Computed values

Compound & Symmetry & Case & observed & Theory & Remark & Result \\
\hline
CdAl & R-3m & at the lattice parameters of MgAl & - & GGA-PBE & - & density of states within about 0.2 eV of the Fermi level 0.341 states/eV per atom; mean Fermi velocity 14.25 10⁵ m/s \\
TaMo5 & Cmmm & (001) plane strained biaxially by -1% & - & GGA-PBE & doubtful: the average over energy may be far from the value at the Fermi level itself, and can even change the other way & density of states within about 0.2 eV of the Fermi level 0.534 states/eV per atom \\
CaCuAlSb2 & P3m1 & (0001)-plane biaxial strain: +1.5%, cell clamped out of plane & - & GGA-PBEsol & - & density of states within about 0.2 eV of the Fermi level 0.101 states/eV per atom; energy relative to the unstrained cell 4.793 meV/atom; mean in-plane stress, positive in tension 2.162 GPa \\
MnSnNP & P3m1 & - & - & SCAN & - & density of states within about 0.2 eV of the Fermi level 0.341 states/eV per atom; mean Fermi velocity 3.722 10⁵ m/s; spin polarisation near the Fermi level -2.83 %; largest spin moment on one atom 2.970 μB \\
LiVNBr & P-6m2 & at the lattice parameters of LiVNCl & - & LDA & - & density of states within about 0.2 eV of the Fermi level 0.507 states/eV per atom; spin polarisation near the Fermi level -14.48 %; largest spin moment on one atom 0.674 μB \\
cubic perovskite SrCoO3 & Pm-3m & +2% biaxial strain in the (111) plane & SrCoO3 (cubic perovskite, Pm-3m): ordered moment = 2.5 μB (single crystal, for Co, high-pressure synthesis) & GGA-PBEsol & - & density of states within about 0.2 eV of the Fermi level 0.678 states/eV per atom; spin polarisation near the Fermi level -74.34 %; largest spin moment on one atom 1.830 μB; energy relative to the unstrained cell 8.688 meV/atom; mean in-plane stress, positive in tension 6.484 GPa \\
RuBr3 & P6_3/mcm & (0001) plane strained biaxially by -2.4% & - & LDA & - & density of states within about 0.2 eV of the Fermi level 0.646 states/eV per atom; energy relative to the unstrained cell 5.827 meV/atom; mean in-plane stress, positive in tension -1.855 GPa \\
La3Si2 & P4/mbm & (110)-plane biaxial strain: -1.5%, cell clamped out of plane & - & GGA-PBE & - & density of states within about 0.2 eV of the Fermi level 1.097 states/eV per atom; energy relative to the unstrained cell 5.073 meV/atom; mean in-plane stress, positive in tension -2.003 GPa \\
La2ScCoO6 & P4/mmm & 3 GPa & - & revPBE & - & density of states within about 0.2 eV of the Fermi level 0.376 states/eV per atom; spin polarisation near the Fermi level -82.02 %; largest spin moment on one atom 1.119 μB \\
CuSnO2 & P4mm & -3.6% biaxial strain in the (001) plane & - & rev-vdW-DF2 & - & density of states within about 0.2 eV of the Fermi level 0.243 states/eV per atom; mean Fermi velocity 5.104 10⁵ m/s; energy relative to the unstrained cell 28.88 meV/atom; mean in-plane stress, positive in tension -8.478 GPa \\
TiAl2 & Cmmm & (001)-plane biaxial strain: +1.5%, cell clamped out of plane & - & r²SCAN & - & density of states within about 0.2 eV of the Fermi level 0.416 states/eV per atom \\
WAl3N2 & Imm2 & - & - & LDA & - & density of states within about 0.2 eV of the Fermi level 0.444 states/eV per atom \\
Pd2GeIn & C222 & - & - & GGA-PBEsol & - & density of states within about 0.2 eV of the Fermi level 0.489 states/eV per atom; mean Fermi velocity 5.804 10⁵ m/s \\
CdSiBi2 & P3m1 & - & - & LDA & - & density of states within about 0.2 eV of the Fermi level 0.463 states/eV per atom; mean Fermi velocity 4.314 10⁵ m/s \\
NbMoRu2 & P4/mmm & (100) plane strained biaxially by -0.75% & - & MS2 & - & density of states within about 0.2 eV of the Fermi level 1.073 states/eV per atom; energy relative to the unstrained cell 2.926 meV/atom; mean in-plane stress, positive in tension -3.817 GPa \\
Ta2Si & I4/mcm & (100) plane strained biaxially by +3% & - & r²SCAN & - & density of states within about 0.2 eV of the Fermi level 0.485 states/eV per atom \\
WC-type NbN & - & +2.25% shear, axes [0001] and [1-100] & - & r2SCAN+rVV10 & - & density of states within about 0.2 eV of the Fermi level 0.085 states/eV per atom; energy relative to the unstrained cell 3.962 meV/atom; shear stress 5.116 GPa \\
Ni2MgSn & Fm-3m & - & - & GGA-PBEsol & - & density of states within about 0.2 eV of the Fermi level 0.492 states/eV per atom; mean Fermi velocity 6.572 10⁵ m/s; shear modulus (Hill average) 53.23 GPa; Young's modulus (Hill average) 140.4 GPa; elastic constant C11 162.3 GPa; elastic constant C12 113.0 GPa \\
Co2Ni & Cm & +3% strain applied along the [001] axis & - & vdW-DF-cx & - & density of states within about 0.2 eV of the Fermi level 0.987 states/eV per atom; spin polarisation near the Fermi level -68.76 %; largest spin moment on one atom 1.629 μB \\
hcp Li & - & - & - & GGA-PBEsol & - & density of states within about 0.2 eV of the Fermi level 0.492 states/eV per atom; mean Fermi velocity 7.657 10⁵ m/s \\
MoP & P-6m2 & at 2.5 GPa & - & GGA-PBE & - & density of states within about 0.2 eV of the Fermi level 0.396 states/eV per atom; mean Fermi velocity 6.121 10⁵ m/s \\
YAlPb & Cmcm & - & - & WC & - & density of states within about 0.2 eV of the Fermi level 0.407 states/eV per atom \\
Fe4Co3 & R-3m & 2.5 GPa & - & PW91 & - & density of states within about 0.2 eV of the Fermi level 1.297 states/eV per atom; spin polarisation near the Fermi level -40.89 %; largest spin moment on one atom 2.456 μB \\
In4N3As & Amm2 & - & - & GGA-PBE & - & density of states within about 0.2 eV of the Fermi level 0.123 states/eV per atom \\